Calculations on an O atom (bonded to 2 In, 1 Ga and 1 Zn; 3.04 Å from the defect) at interstitial H (charge +1; as a hydroxyl; nearest metals Ga at 2.4 Å, Zn at 2.7 Å, Zn at 2.8 Å, Zn at 2.9 Å and Ga at 3.0 Å) in amorphous indium gallium zinc oxide with an atomic ratio of In:Ga:Zn = 3:1:1 with LAK on r2SCAN geometries (remark: such values missed their lab check; a learned potential made the glass; the sign means little, as η is near 1) yield a ¹⁷O quadrupole coupling C_Q (eQV_zz/h) of 2.00 MHz.
Calculations on Se on the O site (Se_{O}) in IGZO (P2/m, #10) (cation-ordered cell, O site with 2 Ga + 2 Zn neighbours and average bond length 2.03 Å, M = 0 μB at charge +2, M = 1 μB at charge +1) with HISS (remark: one charge is never the lowest (negative U); one vibration describes it poorly; from an extrapolated curve; such barriers missed their lab check, and real ones can be far lower) yield a ΔE_b for electron capture, q = +2 (classical, from potential energy curves along the configuration coordinate) of 0.14 eV, a nonradiative electron capture barrier in the Marcus approximation, charge state +2 before capture of 0.02 eV and a Marcus barrier for hole capture in charge state +1 of 0.04 eV.
Calculations on an adlayer of SiH on Ir(211) (1.09 nm² cell) with RPBE//rev-vdW-DF2 yield a ΔE_f per adsorbate at 0.9 nm^-2 vs. SiH4(g) and H2(g), mean of -2.41 eV, a ΔE_f per adsorbate at 3.7 nm^-2 vs. SiH4(g) and H2(g), mean of -2.22 eV, a ΔE_f per adsorbate at 5.5 nm^-2 vs. SiH4(g) and H2(g), mean of -1.97 eV, a ΔE_f per adsorbate at 7.3 nm^-2 vs. SiH4(g) and H2(g), mean of -1.79 eV, a ΔE_f per adsorbate at 9.1 nm^-2 vs. SiH4(g) and H2(g), mean of -1.62 eV and a ΔE_f per adsorbate at 11.0 nm^-2 vs. SiH4(g) and H2(g), mean of -1.44 eV.
With LAK on r2SCAN geometries, we obtain for an O atom (neighbours Zn at 1.88 Å (which has 3 O), Zn at 1.96 Å (4 O), Zn at 2.03 Å (4 O), Zn at 2.08 Å (4 O); 2.53 Å from the defect) with the most spin in its sphere at interstitial H (charge 0; as H on metal; nearest metals Zn at 1.7 Å, Zn at 1.7 Å, Zn at 2.8 Å, Zn at 3.0 Å and Zn at 3.1 Å) in amorphous indium gallium zinc oxide with an atomic ratio of In:Ga:Zn = 1:3:6 (remark: a learned potential made the glass; the structure isn't a minimum in HSE06; this form is never the stable one in HSE06) a s-orbital spin population in the atom's PAW sphere of 0.005 electrons and a p contribution to the atom's net spin in its projector augmented-wave (PAW) sphere of 0.237 electrons.
With optB88-vdW//r2SCAN+rVV10, we obtain for the reaction Ru(tmm)(CO)3 → Ru(tmm)(CO)2* + CO* (Ru(tmm)(CO)3 = tricarbonyl(trimethylenemethane)ruthenium) at a full inhibitor layer of CF3COOH (bound by CF3COOH → C2O2F3* + ½ H2; 5.6 per nm²), less one molecule per cell, on bare TiN(100) slab (slab cell with a surface area of 1.78 nm²) (remark: not checked against measurements; from a constrained structure, not a true saddle; its electronic state is in doubt) an activation energy from the adsorbed state of 1.15 eV.
With HSE06-D3(BJ)//r2SCAN+rVV10, we obtain for the reaction Hf* + TiF4(g) → [1 Ti in Hf's place]* + HfF4(g) at a top Hf atom (originally bonded to 6 O) on bare monoclinic HfO2(-111) (1.31 nm² cell) (remark: not checked against measurements) a calculated reaction energy of the conversion reaction of 0.82 eV.
With LAK with a full core hole on r2SCAN geometries, we obtain for an O atom (neighbours In at 2.10 Å (which has 6 O), In at 2.11 Å (6 O), In at 2.13 Å (6 O)) in non-crystalline In2O3 (no defects, quench #1, broadening = 1 eV, energy calibrated to expt. ZnO peak) (remark: not checked against measurements; a learned potential made the glass) a X-ray absorption cross-section σ at O K-edge peak 1 of 3 of 0.98 Mb, an O K-edge absorption cross section at the 2nd of 3 peaks of 0.60 Mb and an O K-edge XANES intensity at the top of peak 3 of 3 (as a cross section) of 0.64 Mb.
With RPBE//rev-vdW-DF2, we obtain for the reaction Al(iPr-amd)Cl* → Al(iPr-amd)* + Cl* on Al-terminated θ-CuAl2(001) (iPr-amd: N,N'-diisopropylacetamidinate) (remark: the top lies below the separated reactants or products) an E_TS − E_IS, with the adsorbed reactant as initial state of -0.36 eV.
Calculations on the elementary step C2H2* + * → CHC* + H* on Ru(10-15) with r2SCAN+rVV10//rev-vdW-DF2 (remark: not checked against measurements) yield a reaction energy relative to isolated adsorbed species, without coadsorbate interactions of -0.57 eV.
Calculations on an In atom (with a share of the trapped electrons; neighbours O at 2.12, 2.24, 2.30, 2.47 and 2.52 Å; nearest metal In at 3.07 Å; 2.64 Å from the defect) at interstitial H (charge -1; as a hydroxyl; nearest metals In at 2.3 Å, Zn at 2.5 Å, In at 2.6 Å, Zn at 2.8 Å and In at 2.9 Å) in amorphous indium gallium zinc oxide with an atomic ratio of In:Ga:Zn = 4:2:3 with r²SCAN (remark: not checked against measurements; a learned potential made the glass; metals trap two of the electrons, and in HSE06 such forms are almost never as stable as charge +1; includes a lasting rearrangement of the glass; without the cell's charged background, about 0.2 eV higher per unit of positive charge; with the core hole its sign may differ) yield an initial-state In 1s core-level shift (CLS) from the mean In binding energy in the defect-free film of 0.41 eV and an initial-state In 1s core-level binding energy shift relative to the same atom in the defect-free structure of 0.48 eV.
With PBE0-D3(BJ)/SMD//B3LYP-D4 with no outer waters, we obtain for the aqueous conversion of [Ti(H2O)7]⁴⁺ (capped trigonal prismatic, singlet) to [Ti(H2O)8]⁴⁺ (square antiprismatic, singlet) (balanced by liquid water) (remark: not checked against measurements) a standard ΔG at 25 °C of 11.6 kJ mol⁻¹.
Calculations on N2 adspecies on the Al termination of Al3Ti(110) with detailed balance with unit sticking on optB88-vdW//rev-vdW-DF2 (remark: the same calculation in rev-vdW-DF2 missed its lab check on binding energies) yield a log10 of the thermal desorption rate constant k_des in s⁻¹ at 200 °C of 8.6, a log10 of the thermal desorption rate constant k_des in s⁻¹ at 300 °C of 10.0 and a log10 of the thermal desorption rate constant k_des in s⁻¹ at 400 °C of 10.9.
Calculations on the reaction AlH3(N(CH3)3)* → AlH2(N(CH3)3)* + H* on Al/Ni-terminated NiAl(110) precovered with 1.8 (Cp) per nm² (lateral cell area: 1.64 nm²) with RPBE//rev-vdW-DF2 (remark: the clean surface's cell may differ in width) yield a difference in gas-referenced transition-state energy between the covered and clean surfaces (covered − clean) of 0.32 eV.
Calculations on the reaction CH3CHC(O)CHCHCHCH* + O* → CH2CHC(O)CHCHCHCH* + OH* on Ni(111) with rev-vdW-DF2 (remark: not checked against measurements; close to its periodic image, so may depend on the cell's size) yield a reaction energy relative to isolated adsorbed species, without coadsorbate interactions of -0.04 eV.
With r2SCAN on r2SCAN+rVV10 geometries, we obtain for an N atom (bonded to 2 C and Si, and to Zr of the surface; one of 2 alike) of intact adsorbed SiMe2(NMe2)2 on hydroxyl-covered monoclinic ZrO2(-111) with a bridging OH density of 4.5 × 10¹⁴ cm⁻² (adsorbed at an areal density of 0.75/nm²) (remark: a bond of the surface opens) a net Bader charge of the nitrogen atom in the ground state of -1.49 e, a N Bader charge (core-hole state, incl. hole charge) of -1.30 e, an adsorbate Bader electron gain in the core-hole state (overstates charge transfer) of 0.14 and a max–min spread in initial-state N 1s chemical shifts among like atoms of 0.10 eV.
With r2SCAN+rVV10, we obtain for the reaction AsH3 → AsH2* + H* (with the H going to the surface's O, opening one of the surface's Si-O bonds) on a-SiO2 slab with 4.1 surface OH per nm² (slab cell with a surface area of 1.45 nm²) (remark: not checked against measurements; one patch of a glass that a learned potential made; the slab has a lower form) a ΔE_rxn (separated reactants → adsorbed products) of 0.62 eV.
With PBEsol, we obtain for epitaxial Ni strained to the in-plane lattice of W(110) (remark: the same calculation in r2SCAN+rVV10 missed its lab check on wetting) an incremental formation energy per atom of layer 1 vs. unstrained bulk metal (negative values indicate wetting) of -0.40 eV, a layer-resolved formation energy per atom, ML 2, relative to unstrained bulk metal of 0.51 eV, a layer-resolved formation energy per atom, ML 3, relative to unstrained bulk metal of 0.35 eV, a formation energy of the first monolayer per unit area, from the bulk metal and the bare substrate of -0.91 J m⁻², an average energy per atom to desorb the whole first monolayer as free atoms of 5.86 eV and an overlayer-to-subsurface energy difference per atom, E_sub − E_surf, for the first ML capped by one substrate layer of 0.90 eV.
Calculations on N on O's site in alpha-Al2O3 (R-3c) (charge -1, atom: Al with 1 N at 1.82 Å and 5 O at 1.88 to 2.03 Å, 1.8 Å from the defect) with r²SCAN yield a net Bader charge on Al in the ground state of 2.49 e and a defect-induced change in the Bader charge on aluminum of -0.02 e.
With ωB97M-V/SMD//B3LYP-D4, we obtain for the H2F3⁻-induced splitting of the Si–N bond of the water-solvated silicon nitride cluster SiF3-N(SiH3)2 (associative pathway, 3 additional explicit waters, etchant concentration 1 mol/L) (remark: this method missed its lab check; ωB97M-V's Si-N barriers are far below those from measured etch rates) a gas-phase electronic contribution to the activation free energy at 25 °C of -62.2 kJ mol⁻¹, a continuum solvation contribution to ΔG‡ at 25 °C of 19.6 kJ mol⁻¹, a ZPE part of the Gibbs barrier (25 °C) of 11.6 kJ mol⁻¹, a thermal enthalpy contribution to the Gibbs free energy of activation at 25 °C of 1.4 kJ mol⁻¹ and an activation entropy term −TΔS‡ at 25 °C of 55.8 kJ mol⁻¹.
With B2GP-PLYP-D3(BJ)//ωB97X-D3(BJ), we obtain for the gas-phase dissociative electron attachment e⁻ + Hf(NH2)3(NMe2) → Hf(NH2)3⁻ + NMe2 (remark: not checked against measurements) a 0 K thermochemical threshold energy of 3.82 eV.
With PBEsol, we obtain for self-diffusion along the symmetric tilt grain boundary of hcp Ti (boundary plane (11-21), tilt axis [1-100]) (remark: the same calculation in r2SCAN missed its lab check) an activation enthalpy of diffusion in the [1-100] direction, including any defect formation enthalpy of 1.76 eV and an activation enthalpy of diffusion in the [11-2-6] direction, including any defect formation enthalpy of 1.76 eV.
Calculations on the gas-phase dissociative ionization e⁻ + V(OMe)4 → V(OMe)3 + OCH3⁺ (rearranged) + 2 e⁻ with ωB97M-V//ωB97X-D3(BJ) (remark: not checked against measurements) yield a 0 K thermochemical threshold energy of 10.53 eV.
With LAK, we obtain for oxygen vacancy in TiN(001)/m-ZrO2(010)/TiN(001) stack with oxygen content raised by 5.5 atoms per nm² (in the m-ZrO2 dielectric, 9.7 Å from the terminating plane of the electrode at interface 1, first shell of 4 Zr, density per area 9.2×10¹³ cm⁻²) (remark: one site in one model) a charge state at the electrode Fermi level of 1 e and a Bader electrons gained by the electrode from the defect of 0.37.
Calculations on Si (Fd-3m) doped with 0.781 at.% substitutional Al (3.9×10²⁰ cm⁻³) (neutral dopants in a periodic supercell, undoped r2SCAN lattice parameters, without SOC) with LAK on r2SCAN geometries (remark: the same calculation in HSE06 missed its lab check) yield a calculated band-gap change ΔE_g for jellium hole doping of the pure host to the same carrier concentration of 0.008 eV, an optical effective mass of the undoped host with the same number of holes in a jellium background of 0.361 m₀ and an unscreened plasma energy of the undoped host at the same hole concentration with a jellium background of 1.22 eV.
Calculations on the gas-phase protolysis SiH2Cl2 + (CH3)3CNH2 → SiHCl2NHC(CH3)3 + H2 with ωB97M-V//ωB97X-D3(BJ) yield an enthalpy of reaction at 298 K of -67.8 kJ mol⁻¹, a reaction free energy ΔG at 100 °C and 1 bar of -48.3 kJ mol⁻¹, a reaction free energy ΔG at 200 °C and 1 bar of -42.9 kJ mol⁻¹, a reaction free energy ΔG at 300 °C and 1 bar of -37.8 kJ mol⁻¹ and a reaction free energy ΔG at 400 °C and 1 bar of -32.8 kJ mol⁻¹.
With r²SCAN, we obtain for an O atom (bonded to 1 In and 3 Zn; 2.42 Å from the defect) at interstitial H (charge -1; as H on metal; nearest metals Zn at 1.6 Å, Zn at 1.7 Å, Zn at 2.7 Å, Zn at 2.8 Å and In at 2.8 Å) in a-InZnO (In:Zn = 1:5) (remark: such values missed their lab check; a learned potential made the glass; usually not the lowest form at this charge) a ¹⁷O quadrupole coupling C_Q (eQV_zz/h) of 2.28 MHz and an asymmetry parameter of the nuclear quadrupole interaction of 0.62.
Calculations on a Zn atom (bonded to 4 O; 2.41 Å from the defect) at an O vacancy (charge +2; the missing O was bonded to 2 In and 2 Zn; nearest metals In at 2.0 Å, Zn at 2.4 Å, In at 2.5 Å, Zn at 3.2 Å and Zn at 3.3 Å) in amorphous indium gallium zinc oxide with an atomic ratio of In:Ga:Zn = 1:1:2 with LAK on r2SCAN geometries (remark: such values missed their lab check; a learned potential made the glass; includes a lasting rearrangement of the glass) yield a ⁶⁷Zn NQCC (C_Q) of -26.7 MHz.
Calculations on ε-zirconium dihydride (structure optimized with r2SCAN) with HSE06 + Boltzmann transport with a constant mean free path (remark: the same calculation in r2SCAN missed its lab check) yield a normal Hall coefficient at 295 K (low field along a, negative for n-type conduction) of -1.47 ×10⁻¹⁰ m³/C, an ordinary weak-field Hall coefficient at 295 K with the field along the c axis (negative for electron-like carriers) of -9.42 ×10⁻¹⁰ m³/C and a directionally averaged low-field Hall coefficient R_0 at T = 295 K of -4.12 ×10⁻¹⁰ m³/C.
With rev-vdW-DF2//r2SCAN+rVV10, we obtain for the reaction BuSH → SBu* + H* (by S-H scission; BuSH = butanethiol) on OH-terminated wurtzite ZnO(0001) with a bridging hydroxyl density of 5.6 nm⁻² (slab cell with a surface area of 1.08 nm²) (remark: not checked against measurements; other bonds change too; the polar slab has an unscreened field) a ΔE_rxn (separated reactants → adsorbed products) of -1.78 eV.
Calculations on interstitial O in amorphous In-Ga-Zn oxide (In:Ga:Zn = 1:4:1) (charge 0, as a peroxide ion, with O bonded to In at 2.17 Å, In at 2.23 Å, and O bonded to Ga at 1.93 Å, Ga at 2.02 Å) with r²SCAN (remark: a learned potential made the glass) yield an O–O bond length of 1.470 Å, a harmonic frequency of the defect's highest localized mode with the host clamped of 903 cm-1 and an average Bader charge of those O atoms of -0.71 e.
With TASK, we obtain for a Si dangling bond (backed by three Si) near the interface of HfO2 on Si(001) (0.7 Å into the Si from interface 2, the lower (001) face of Si against HfO2) (remark: one site in one model; one charge is only metastable; the same calculation in HSE06 failed its lab check) a thermodynamic transition level ε(+1/0) relative to the Si valence band maximum of -0.63 eV and a thermodynamic transition level ε(0/-1) relative to the Si valence band maximum of -0.27 eV.
Calculations on an In atom (bonded to 6 O; 3.53 Å from the defect) (the higher in coupling of 2 such) at interstitial H (charge -1; as H on metal; nearest metals Ga at 1.6 Å, In at 1.8 Å, Ga at 3.3 Å, In at 3.3 Å and In at 3.5 Å) in a-InGaO (In:Ga = 1:1) with LAK on r2SCAN geometries (remark: such values missed their lab check, which had only other elements; a learned potential made the glass; usually not the lowest form at this charge; includes a lasting rearrangement of the glass) yield a nuclear quadrupole interaction constant C_Q(¹¹⁵In) of 78 MHz.